1. L21 Pd2HfAl, neutral aluminum vacancy, Al-rich: r²SCAN (remark: ends as Pd on Al's site beside a vacancy of Pd) defect formation energy 1.36 eV
2. BaZrN2 (space group P4/nmm), Nb on Zr's site, in the growth that favours it most: r2SCAN with HSE06 band edges (remark: further charges may be stable) formation energy (charge +1, Fermi level at VBM) -1.58 eV, formation energy (charge 0, Fermi level at VBM) 0.48 eV
3. RbRhIrSb2 (space group I-4m2), 193Ir Mössbauer spectrum: r2SCAN+rVV10 ΔEQ(Ir) 1.63 mm/s, EFG tensor eigenvalue Vzz for Ir 10.6 ×10²¹ V/m², η of the EFG at Ir 0.00
4. orthorhombic Bi2WO6 (space group No. 29), lead on the bismuth site, site 4a at 0.02 0.08 0, in the growth that favours it most: r2SCAN with HSE06 band edges defect formation energy E^f for a mid-gap Fermi level 0.51 eV
5. intermetallic Cu2AgAu (space group No. 8): r²SCAN EFG tensor eigenvalue Vzz for Au 6.66 ×10²¹ V/m², η of the EFG at Au 0.61, abs(CQ) for Au 88.1 MHz, highest nuclear quadrupole resonance frequency of gold 46.7 MHz
6. intermetallic Zr4MnRu3 (space group No. 123): r2SCAN + spin-orbit coupling orbital moment of Mn for c-axis magnetisation 0.001 μB, orbital magnetic moment of manganese with spins along the a axis 0.003 μB
7. PdAuSn6 (space group C2/m), 197Au Mössbauer spectrum: r²SCAN ΔEQ(Au) 0.60 mm/s, EFG tensor eigenvalue Vzz for Au 5.65 ×10²¹ V/m², η of the EFG at Au 0.16
8. MnAsF2 (space group P21/m): r2SCAN+U+rVV10 m*_DOS,h 2.9 m₀, 300 K effective density of valence-band states NV 1.3e+20 cm⁻³, energy offset ΔE to the next same-spin valence band 0.00 eV
9. lead bismuth vanadium oxide Pb3BiV3O12 (space group No. 9), on the r2SCAN structure: G0W0 from PBE computed minimum direct band gap 4.26 eV
10. sodium niobium sulfide NaNbS2 (space group No. 194), p-type transport: r2SCAN + spin-orbit coupling (remark: The undoped crystal's own electrons and holes change the coefficient by 10 μV/K or more up to 10¹⁹ per cm³ at 900 K, and the second set's often at heavier doping and lower temperature too. Those values hang on the gap, and on giving electrons and holes the same relaxation time. r2SCAN usually makes a gap too narrow. HSE06 gives these bands a gap of 1.12 eV) peak relaxation-time-normalized power factor at 600 K with S at least 100 μV K⁻¹ in absolute value 12 ×10¹⁰ W/(m K² s)
11. Sc2(CN2)3 (space group No. 167), at 600 K: r²SCAN percent of heat-carrying phonon scattering due to four-phonon processes 14, percentage of κ_lat carried by phonon coherences 14
12. calcium aluminum oxide Ca6Al2O (space group No. 12): r²SCAN closest Ca–O contact distance 2.33 angstrom, closest Ca–Al contact distance 3.22 angstrom
13. ordered AuIn0.5Ga0.5 (space group No. 12): r²SCAN EFG tensor eigenvalue Vzz for Au -1.26 ×10²¹ V/m², η of the EFG at Au 0.72, abs(CQ) for Au 16.7 MHz, highest nuclear quadrupole resonance frequency of gold 9.03 MHz
14. PtN2 (space group Pa-3), O on N's site, in equilibrium with the phases into which the crystal would decompose: r2SCAN with HSE06 band edges formation energy (charge +1, Fermi level at VBM) -0.12 eV
15. intermetallic CoPt5 (space group No. 65): r²SCAN mean Co Bader volume 9.7 Å³, mean Pt Bader volume 15.8 Å³
16. sodium scandium chromium oxide Na4Sc3CrO8 (space group No. 166): r2SCAN + spin-orbit coupling m_orb(Cr) for M ∥ [−0.07 −0.14 1] -0.025 μB
17. Fe2Ni (space group C2/m): r2SCAN + spin-orbit coupling m_orb(Ni) for M ∥ [0.46 0 1] 0.071 μB, m_orb(Ni) for M ∥ [1 0 −0.84] 0.057 μB
18. 4H-SiC (space group No. 186): r²SCAN (remark: signs depend on the cell's orientation) EO coefficient r33 -0.09 pm/V
19. CdIn4Sb4Se (space group No. 160), electron transport: HSE06 + spin-orbit coupling maximum S²σ/τ at room temperature 0.50 ×10¹⁰ W/(m K² s), maximum S²σ/τ at 600 K 1.7 ×10¹⁰ W/(m K² s), maximum S²σ/τ at 900 K 4.2 ×10¹⁰ W/(m K² s)
20. Ba2CaP2 (space group P21/c): r2SCAN + spin-orbit coupling undoped Seebeck coefficient along the second-best conducting direction at 900 K -460 μV/K
21. monolayer PbI2 on Ag(100): r2SCAN+rVV10 with HSE06 band edges (remark: this method failed a lab check: a barrier's change between two contacts, against spectra) n-type Schottky barrier -0.383 eV
22. barium nickel oxide Ba3NiO4 (space group No. 148): HSE06 size of the largest magnetic moment inside any nickel atomic sphere 1.50 μB, size of the largest magnetic moment inside any oxygen atomic sphere 0.13 μB
23. ordered Ba1.5Sr0.5SiO4 (space group No. 164), electron transport: HSE06 + spin-orbit coupling 600 K Seebeck coefficient when doped to 1e+18 carriers per cubic centimeter -542 μV/K, 600 K Seebeck coefficient when doped to 1e+19 carriers per cubic centimeter -351 μV/K, 600 K Seebeck coefficient when doped to 1e+20 carriers per cubic centimeter -208 μV/K, 600 K Seebeck coefficient when doped to 1e+21 carriers per cubic centimeter -111 μV/K
24. strontium indium arsenide SrInAs (space group No. 62), p-type transport: r2SCAN + spin-orbit coupling (remark: The undoped crystal's own electrons and holes change the coefficient by 10 μV/K or more up to 10²⁰ per cm³ at 300 K, up to 10²⁰ at 600 K and up to 10²⁰ at 900 K, and the second set's often at heavier doping and lower temperature too. Those values, of which some even have their sign reversed, hang on the overlap, and on giving electrons and holes the same relaxation time. r2SCAN can close a real gap. HSE06 gives these bands no gap) 300 K Seebeck coefficient when doped to 1e+20 carriers per cubic centimeter -3 μV/K